Relaxed structures from a DFT study of these cases:
- bulk wurtzite Ga0.67Sc0.33N; ordered alloy with zigzag chains of the rarer cation, stress-free
- bulk rock-salt HfN; stress-free
- a shorted capacitor of wurtzite Ga0.67Sc0.33N (0001) between Hf-ended HfN(111) electrodes; 8 cation planes thick, ordered alloy with zigzag chains of the rarer cation, rock-salt HfN strained to fit the film, single domain

They can include metastable forms, forms that only their symmetry keeps from distorting, and reference structures, such as a clean host or a free molecule. Many lattices were held, and may come from another functional. Learned potentials proposed many of the starting structures, and made any amorphous part.

A periodic stack of film and electrode (16 Ga, 12 Hf, 33 N and 8 Sc atoms), relaxed in r2SCAN+rVV10 with its third lattice vector free:
69
Lattice="5.7246 0 0 -2.8623 4.9581 0 1.4799 -1.1622 31.2088" pbc="T T T"
Ga 5.125 0.322 0.03
N 3.033 1.947 1.725
N 0.092 3.35 1.798
N 0.003 0.12 2.023
Sc 2.062 0.191 2.354
Ga -0.906 1.835 2.495
Ga 1.978 3.398 2.485
N -0.96 1.891 4.428
N 1.895 3.32 4.417
N 2.083 0.139 4.501
Sc 5.752 0.127 4.958
Ga 2.934 1.814 5.066
Ga 0.067 3.413 5.057
N 3 1.894 7.01
N 0.136 3.335 7.005
N 5.696 0.133 7.077
Sc 2.013 0.135 7.555
Ga 4.838 1.807 7.642
Ga 1.972 3.421 7.642
N 4.781 1.867 9.601
N 1.917 3.355 9.601
N 2.051 0.132 9.652
Sc 5.772 0.132 10.227
Ga 2.923 1.795 10.206
Ga 0.061 3.427 10.207
N 2.973 1.839 12.154
N 0.11 3.381 12.155
N 5.761 0.13 12.381
Ga 4.82 1.838 12.773
Ga 1.958 3.38 12.774
Sc 2.057 0.132 12.953
N 4.695 1.923 14.692
N 1.834 3.301 14.692
N 2.033 0.13 15.169
Sc 5.592 0.135 15.343
Ga 2.944 1.945 15.538
Ga 0.078 3.289 15.516
Sc 2.258 0.134 17.499
Ga 2.303 3.529 17.642
Ga -0.425 1.648 17.655
N 2.314 0.141 19.564
N 5.162 1.814 19.599
N 2.303 3.427 19.601
Hf 6.129 0.145 20.529
Hf 0.391 3.455 20.544
Hf 3.252 1.791 20.555
N 4.228 0.143 21.892
N 1.358 1.786 21.9
N 4.228 3.456 21.901
Hf 2.321 0.135 23.207
Hf 5.178 1.797 23.212
Hf 2.302 3.444 23.209
N 3.278 1.793 24.449
N 0.423 3.451 24.445
N 6.147 0.146 24.451
Hf 4.237 0.143 25.687
Hf 1.385 1.815 25.693
Hf 4.277 3.451 25.691
N 2.345 0.143 26.998
N 5.203 1.8 26.978
N 2.337 3.443 26.994
Hf 6.191 0.104 28.304
Hf 3.272 1.79 28.305
Hf 0.461 3.484 28.404
N 4.283 0.189 29.283
N 1.275 1.807 29.385
N 4.327 3.367 29.385
Sc 4.961 1.39 30.9
Ga 2.218 1.716 31.181
